PET-MAD, anharmonic (SCPH), on a structure that the potential relaxed and DFT didn't gives AgCd2AsI2 (I-4m2) (temperature: 600) a static ω_min in the supercell (SCPH, ML potential, T = 600 K) of 10 cm⁻¹, a lowest static phonon frequency among unit-cell-doubling modes at 600 K from SCPH using a machine-learning interatomic potential of 15 cm⁻¹, a static ω(Γ) of the lowest optical branch at T = 600 K (SCPH, MLIP) of 23 cm⁻¹, a static frequency of the lowest Γ-point optical phonon, if polar, at 600 K from SCPH with a machine-learned potential of 23 cm⁻¹, an anharmonicity measure σ including zero-point motion at 600 K from SCPH with a machine-learned potential of 0.47 and an equilibrium volume at 600 K (SCPH, MLIP) of 34.97 Å³/atom.